Computed values

InTeS2 [R-3m], (10-10) surface, 10.9 Å film / PBEsol / density of states within about 0.2 eV of the Fermi energy: 0.155 states/eV per atom
Sc3Rh4Zn [R-3m] / PET-OMat-S (machine-learned potential) (remark: without LO-TO splitting) / top zone-centre optical mode: 266 cm⁻¹
Pb3Sn2S2Se3 [R3m] / PBEsol / min. optical phonon freq. at Γ (imag. as negative): 34.86 cm⁻¹
WSSe [Pnma], free-standing 2D crystal, 1 layer / r²SCAN / me*: 0.31 m0
PbO2 [Pnma], Sn substitutional on Pb, 1 in 8 / r²SCAN / substitutional energy: -2.3 eV
LiOH [P4/nmm], neutral Li interstitial, 48-atom cell, from the pure elements / PBEsol (remark: doubtful: it includes the strain energy of another functional's geometry) / E_f: 0.6 eV
chalcopyrite CuGaTe2 [I-42d], Fe substitutional on Cu, 1 in 8 / HISS / calculated widest band gap in the vicinity of the Fermi level: 1.781 eV / calculated electronic gap between occupied and empty levels: 1.781 eV / net μ_spin per cell: 3 μB / largest on-site spin moment: 2.856 μB; vs expt.: undoped CuGaTe2 (chalcopyrite, I-42d): band gap 1.23 eV
HfMnAu4(1 0 1) [P4/mmm], 9.6 Å film / HSE06 / workfunction: 4.7 eV
Ba2TiNbO6 [Fm-3m], neutral Ba self-interstitial, 30-atom cell / HSEsol / density of states within about 0.4 eV of the Fermi energy: 0.201 states/eV per atom
In6Al4P7NAs2 [Pm] / PET-OMAD-S (machine-learned potential) / formation energy from the elements: -0.3 eV/atom
CeCuAl [P-62m] / PET-OMat-S (machine-learned potential) / formation energy from the elements: -0.3 eV/atom
In5GaP3As3 [Cm], neutral F interstitial, 36-atom cell / HSE06 / calculated widest band gap in the vicinity of the Fermi level: 0.934 eV / calculated electronic gap between occupied and empty levels: 0.000 eV
Ba2ZnAl [R3m] / PET-MAD-S 1.6 (machine-learned potential) (remark: without LO-TO splitting) / top zone-centre optical mode: 205 cm⁻¹
MnNi3TeSe3 [R3m] / MS1 (remark: doubtful: it includes the strain energy of another functional's geometry) / formation energy from the elements: -0.2 eV/atom
Ti3Sn [Pm-3m], Al substituting for Sn, 1 in 8 / rev-vdW-DF2 (remark: doubtful: it includes the strain energy of another functional's geometry) / substitutional energy: -0.2 eV
Sc6InGa [P4/mmm], neutral vacant Ga site, 32-atom cell / rMS-RPBEl (remark: doubtful: the average over energy may be far from the value at the Fermi level itself, and can even change the other way) / density of states within about 0.4 eV of the Fermi energy: 1.433 states/eV per atom
NbCoAl(0 1 0) [Pnma], 7.7 Å film / r²SCAN / density of states within about 0.2 eV of the Fermi energy: 0.674 states/eV per atom
Sc2CoAl4Ge2 [I4/mmm], Si substitutional on Ge, 1 in 8 / PET-OMat-S (machine-learned potential) / substitutional energy: 0.1 eV
Ca2In2Bi3, slab cut parallel to the (001) plane, about 10 Å thick ({0001} on the underlying hexagonal axes) / HSE06 / calculated E_gap: 0.0 eV
Y2Sc2Cu4O4Te3Se [I4mm] / PBEsol / volume per atom: 17 A^3/atom
BiSeBr, neutral Br vacancy in a sheet, 36-atom cell / r²SCAN / net μ_spin per cell: 1 μB
Sr2TeH2(1 0 0) [I4/mmm], 12.3 Å film / mBEEF / CBM depth below vacuum: 2.1 eV
CaCuSb(11-20) [P6_3/mmc], 8.8 Å film / GAM / CBM depth below vacuum: 3.3 eV
Ti2NbSn [Ama2], neutral antisite Sn on the Ti sublattice (site 2 of 2), 32-atom cell, from the pure elements / optB88-vdW (remark: doubtful: it includes the strain energy of another functional's geometry) / E_f: 1.0 eV
ZnTe [R-3m], free-standing 2D crystal, 3 layers / HSE06+D3 / avg. NN distance rNN: 2.649 Å / vertical height h between the lowest and highest atoms: 17.88 Å / average interlayer distance d: 7.073 Å
Y2MnSnO6 [R3], neutral Sn vacancy, 40-atom cell / r²SCAN / average displacement of first-nearest-neighbor atoms away from the defect site: 0.258 Å / largest displacement of a host atom: 0.370 Å
HfTaB4 [P6/mmm], neutral Ta vacancy, 54-atom cell / PBEsol / density of states within about 0.4 eV of the Fermi energy: 0.172 states/eV per atom
orthorhombic perovskite YScO3(0 0 1), 8.1 Å film / HSE06 / calculated min. direct gap: 5.096 eV
Ba4Ta2O9 [P63/m], Sn substituting for Ta, 1 in 4 / r²SCAN / unit cell dimension a: 6.109 Å / length of lattice vector c: 16.60 Å / mean dopant–neighbour distance over the 3 closest atoms: 2.005 Å / volume change per atom: 0.898 %
Nb6Mo5Mn [Immm], neutral H interstitial, 24-atom cell / r2SCAN+rVV10 / density of states within about 0.4 eV of the Fermi energy: 0.602 states/eV per atom
Cd7ZnTe8 [P3m1], neutral O interstitial, 48-atom cell / PBE0 / calculated widest band gap in the vicinity of the Fermi level: 2.200 eV / calculated electronic gap between occupied and empty levels: 2.200 eV
η-Ti3Cu3O, S substitutional on O, 1 in 4 / LDA (remark: doubtful: the average over energy may be far from the value at the Fermi level itself, and can even change the other way) / density of states within about 0.4 eV of the Fermi energy: 0.938 states/eV per atom